Computed values

O1-LiTiS<sub>2</sub>; DFT-PBEsol; mean density of states in a window of roughly ±0.4 eV centred on E<sub>F</sub>: 0.445 states/eV per atom
alpha-SnO, N<sub>O</sub>, under +1.2% of biaxial strain in the (001) plane, 12.5% N; DFT (LDA); mean density of states in a window of roughly ±0.4 eV centred on E<sub>F</sub>: 0.151 states/eV per atom
fcc La; DFT (LDA); mean density of states in a window of roughly ±0.4 eV centred on E<sub>F</sub>: 1.541 states/eV per atom
ZnSiSb<sub>2</sub> [R3m, #160], Ag<sub>Zn</sub>, 1 in 7; PBE+D3(BJ); mean density of states in a window of roughly ±0.4 eV centred on E<sub>F</sub>: 0.272 states/eV per atom
VNbO4 [P21]; DFT-r2SCAN; mean density of states in a window of roughly ±0.4 eV centred on E<sub>F</sub>: 0.242 states/eV per atom; spin polarization around the Fermi energy: 89.26 %; maximum local spin moment: 1.413 Bohr magnetons
SnSi4C2Ge3 [Cm], neutral C vacancy (next to 2 Si), 30-atom cell; DFT-PBEsol; mean density of states in a window of roughly ±0.4 eV centred on E<sub>F</sub>: 0.175 states/eV per atom
Al<sub>6</sub>N<sub>5</sub>P [P3m1, #156], neutral Li<sub>i</sub>, 36-atom cell; r²SCAN+rVV10; mean density of states in a window of roughly ±0.4 eV centred on E<sub>F</sub>: 0.129 states/eV per atom
MnZn [Pm-3m, #221]; DFT-r2SCAN; mean density of states in a window of roughly ±0.4 eV centred on E<sub>F</sub>: 0.554 states/eV per atom; spin polarization around the Fermi energy: -27.08 %; maximum local spin moment: 3.270 Bohr magnetons [experiment: Mn0.50Zn0.50 (alloy, β1, CsCl type, Pm-3m): ordered moment 3.4 μB (for Mn, canted, total Mn moment, neutron diffraction)]
Hf3TiNb2N6 [C2/m]; RPBE; mean density of states in a window of roughly ±0.4 eV centred on E<sub>F</sub>: 0.365 states/eV per atom
Sn<sub>3</sub>SiGe<sub>4</sub> [P-43m, #215], neutral Cu<sub>i</sub>, 32-atom cell; DFT (LDA); mean density of states in a window of roughly ±0.4 eV centred on E<sub>F</sub>: 0.155 states/eV per atom
HfMo<sub>2</sub>Nb<sub>2</sub>C<sub>5</sub> [Imm2, #44]; DFT-PBEsol; mean density of states in a window of roughly ±0.4 eV centred on E<sub>F</sub>: 0.448 states/eV per atom
HgReO<sub>3</sub> [Pm-3m, #221], Ga<sub>Re</sub>, 1 in 8; DFT-PBE; mean density of states in a window of roughly ±0.4 eV centred on E<sub>F</sub>: 0.508 states/eV per atom